Task: estimate the transition-state theory with Eckart tunneling on PW6B95-D3(BJ)//ωB97X-D3(BJ) result for the gas-phase abstraction Ni(acac)2 + OH → Ni(CH3C(O)CHC(CH2)O)(acac) + H2O (acac: acetylacetonate) (remark: not checked against measurements; a ground state's spin is unsure).
Answer: log10(k∞/cm³ molecule⁻¹ s⁻¹) at 100 °C -14.2, log10(k∞/cm³ molecule⁻¹ s⁻¹) at 200 °C -14.1, log10(k∞/cm³ molecule⁻¹ s⁻¹) at 300 °C -14.0 and log10(k∞/cm³ molecule⁻¹ s⁻¹) at 400 °C -13.9

Q: What does CCSD(T)//PBE0-D3(BJ) give for the gas-phase reaction InMe2Et → InHMe2 + C2H4 (remark: not checked against measurements)?
A: The heat of reaction at 298 K (ΔH, negative if exothermic) is 97.8 kJ/mol.

Task: estimate the r2SCAN+rVV10//rev-vdW-DF2 result for the surface reaction CHCN_ads → CH_ads + CN_ads over Ni(111) (remark: the same calculation in rev-vdW-DF2 missed its lab check).
Answer: barrier height from the adsorbed reactant to the transition state 0.77 eV

Q: What does transition-state theory on r2SCAN+rVV10 give for HfCl4 adsorbed on a full inhibitor layer of bis(dimethylamino)dimethylsilane (bound by SiMe2(NMe2)2 + H* → SiC4H12N* + C2H7N; 2.0 per nm²) on amorphous TiO2 film surface with an areal OH density of 4.1/nm² (1.46 nm² cell) (remark: not checked against measurements; one patch of a glass that a learned potential made; with estimated vibrations)?
A: The activation energy for molecular desorption from the Arrhenius equation at 250 °C is 1.28 eV, the log10 of the frequency factor for molecular desorption in s⁻¹ at 250 °C is 17.8, the log10 of the molecular desorption rate constant in s⁻¹ at 150 °C is 2.6, the log10 of the molecular desorption rate constant in s⁻¹ at 250 °C is 5.5 and the log10 of the molecular desorption rate constant in s⁻¹ at 350 °C is 7.5.

Task: estimate the PBEsol ΔSCF on HSE06 geometries result for an Al atom (bonded to 4 O at 1.70 to 1.80 Å; 2.3 Å from the defect's centre; at the interface) at interstitial H (charge +1; 1.5 Å into the amorphous SiO2 from the interface) in a stack of a-Al2O3/a-SiO2 stack (remark: atoms' shifts narrowly missed their lab check; one small model of the interface; includes a wider rearrangement of the stack; the frozen core made Al's shifts 12% off in test molecules; not converged with the cell's size).
Answer: Al 2p binding energy shift relative to the average inside the defect-free amorphous Al2O3 0.59 eV and initial-state contribution to the Al 2p core-level shift relative to the mean line position inside defect-free amorphous Al2O3 0.32 eV

Task: estimate the DFT-HSE06 result for an In atom (bonded to 5 O at 2.09 to 2.19 Å; 2.6 Å from the defect's centre; 2.4 Å into the amorphous In2O3 from the interface) at an O vacancy with added 2 H (charge +4; 2.1 Å into the amorphous In2O3 from the interface) in a stack of a-HfO2/a-In2O3 stack (remark: one small model of the interface; the passivant doesn't stay bonded at the defect).
Answer: ground-state IAO charge of In 1.19 e

Task: estimate the rev-vdW-DF2 result for the detachment of the hexafluoroacetylacetonato ligand from Ir(hfac)(CO) to form Ir(CO) on Ir(111) (reactant and both products adsorbed) (hfac: hexafluoroacetylacetonate) (remark: this method puts whole depositions too far uphill).
Answer: reaction energy relative to isolated adsorbed species, without coadsorbate interactions 0.27 eV

Task: estimate the DFT-PBEsol result for Nb2CAs MAX phase (r2SCAN structure).
Answer: average carrier speed at the Fermi level 6.46 ×10⁵ m/s

Task: estimate the DFT-r2SCAN result for Ge (Fd-3m) with P on 1.85% of the Ge sites (8.1×10²⁰ cm⁻³) (periodic array of neutral dopants, at the undoped r2SCAN lattice, no spin-orbit coupling, conduction band edge taken at L) (remark: not checked against measurements).
Answer: carrier group velocity at the Fermi surface divided by that of the pristine host band, corrected for the array's zone folding 0.96, retained spectral weight (unfolded band, Fermi surface) 89 %, relative P weight in the band's Fermi-surface states 7.3 % and contribution of the replaced host atom to the band at the Fermi surface before doping 1.9 %

Q: What does DFT (LDA) give for tetragonal (P42/nmc) HfO2 with Sc on 6.25% of the cation sites, compensating vacancies on 1.56% of the O sites and uncompensated vacancies on 3.12% of the O sites (stress-free, one quasi-random Hf30Sc2O61 cell) (remark: the same calculation in r2SCAN+rVV10 missed its lab check; the tetragonal cell is distorted, and is tetragonal only on average)?
A: The mean static k value at fixed strain is 28.1, the ε_min^S (static, smallest principal value) is 21.2, the intermediate principal static dielectric constant (strain-clamped) is 27.7 and the greatest principal value of the static relative permittivity tensor at zero strain change is 35.3.

Task: estimate the r2SCAN+rVV10 result for one HCl molecule in amorphous SiO2 of low density (at one cell's bottleneck, in a ring of 8 Si and 8 O atoms, centred 2.35 Å from the nearest atom of the undisturbed glass, closest contact H to O 1.83 Å) (remark: not checked against measurements; the glass is a bond-switching model; the top is approximate, as no saddle converged).
Answer: activation energy for permeation, from the gas phase to the top of the easiest path through the glass 0.66 eV, energy barrier for diffusion along the easiest path through the glass (highest point minus lowest-energy site) 1.06 eV and zero-point energy (ZPE) correction to the energy barrier for permeation 0.07 eV

Task: estimate the rev-vdW-DF2 result for the reaction CH3CH(CH)NC(CH3)NCH(CH3)CH3* + O* → CH3CH(CH)NC(CH3)NCH(CH2)CH3* + OH* on Co(0001) (remark: not checked against measurements).
Answer: reaction energy relative to isolated adsorbed species, without coadsorbate interactions 0.25 eV

Task: estimate the DFT-HSE06 result for a substitutional chlorine impurity (Cl_O) in an amorphous oxide of In and Ga in the atomic ratio 1:1 (at an O site originally bonded to Ga at 1.84 Å, Ga at 1.86 Å, In at 2.08 Å, Fermi level at the conduction band minimum, against ½Cl2 and ½O2) (remark: a learned potential made the glass; not checked against measurements; one site in one model; includes a lasting rearrangement of the glass).
Answer: E_f (q = +1) 1.89 eV

Task: estimate the DFT-HSE06 result for L12 Pd3Sn in Pm-3m (r2SCAN structure).
Answer: average carrier speed at the Fermi level 6.05 ×10⁵ m/s

Task: estimate the optB88-vdW//r2SCAN+rVV10 result for (1-ethyl-1,4-cyclohexadiene)(ethylbenzene)ruthenium adsorbed on a full inhibitor layer of acetylacetone (enol) (bound by Hacac → C5H7O2* + ½ H2; 3.4 per nm²) on clean (100) surface of TiN (1.78 nm² cell) (remark: not checked against measurements).
Answer: energy of molecular adsorption, with negative values meaning bound -0.89 eV

Task: estimate the r2SCAN on HSE06 geometries result for interstitial vanadium (V, which isn't a vacancy) in diamond cubic Si in Fd-3m (charge +1, spin 2, about D2d symmetry, nucleus: V with 10 Si at 2.47 to 2.75 Å, part of the defect and with the most spin) (remark: not checked against measurements; the ground state is unsure).
Answer: ⁵¹V quadrupolar coupling constant -3.53 MHz

Q: What does RPBE give for Cu/β-Mo2N(001) (single adatom, clean surface) (unreacted with the surface) (remark: the same calculation in r2SCAN+rVV10 missed its lab check)?
A: The adatom binding energy Eb, free-atom reference (positive = bound) is 2.63 eV.

Q: What does RPBE on rescaled r2SCAN geometries give for the V_Si–C complex in TiSi2 (titanium silicide) in Fddd (C next to 3 Si and 1 Ti, including the vacancy's formation, C taken from diamond, removed Si referred to the pure element) (remark: not checked against measurements)?
A: The E_sol (no ZPE) is 2.98 eV.

Task: estimate the r2SCAN+rVV10 on r2SCAN geometries result for interstitially incorporated Cu in amorphous AlN (charge -1, Fermi level at mid-gap, mean over cells' lowest sites) (remark: not checked against measurements; a learned potential made the glass).
Answer: formation energy with μ_Cu = E(bulk Cu) 2.16 eV and solution energy relative to a free copper atom -1.97 eV

Q: What does r2SCAN + transition-state theory with a kT/h prefactor give for an O vacancy near the interface of SiO2 on relaxed Si0.25Ge0.75(001) (0.1 Å into the Si0.25Ge0.75 from interface 1, total charge 0, reaction: Si-Si + H2 → Si-H + H-Si) (remark: one path at one site in one model; the reactants have a lower arrangement; not checked against measurements)?
A: The log10 kf (kf in s⁻¹, ZPE-corrected) at 125 °C is -5.1 and the log10 kf (kf in s⁻¹, ZPE-corrected) at 400 °C is 2.5.

Task: estimate the B2GP-PLYP-D3(BJ)//ωB97X-D3(BJ) result for the gas-phase dissociative electron attachment e⁻ + Ir(iPr-amd) → Ir⁻ + iPr-amd (iPr-amd: N,N'-diisopropylacetamidinato) (remark: not checked against measurements).
Answer: thermodynamic energy threshold E_thr at 0 K 1.99 eV

Q: What does r2SCAN with HSE06 band edges give for a Mg_{i} center in AlAs (aluminum arsenide) (remark: a further charge may be stable; a lower state may be missing)?
A: The highest thermodynamically stable charge state is 2 e.

Q: What does DFT (LDA) give for polar orthorhombic (Pca21) HfO2 with Dy on 12.5% of the cation sites and compensating vacancies on 3.12% of the O sites (stress-free, one quasi-random Hf28Dy4O62 cell, single domain, axis 1 the long one and 3 along the polarization as counted from fluorite) (remark: not checked against measurements)?
A: The piezoelectric coefficient d33 is -1.8 pm/V, the piezoelectric coefficient d31 is 3.2 pm/V, the piezoelectric coefficient d32 is -3.1 pm/V, the piezoelectric coefficient d15 is 5.3 pm/V, the piezoelectric coefficient d24 is 10.6 pm/V and the film piezoelectric modulus d33,f under substrate clamping, along c is -1.92 pm/V.

Q: What does DFT-HSE06 give for a H_{i} center in 2H-WS2 in P63/mmc (2H polytype, at the measured lattice, charge 0, Cs symmetry, local vibrational mode: the 3rd highest of 4, a bend or wag of H across its bond to S)?
A: The vibrational frequency in the harmonic approximation is 600 1/cm.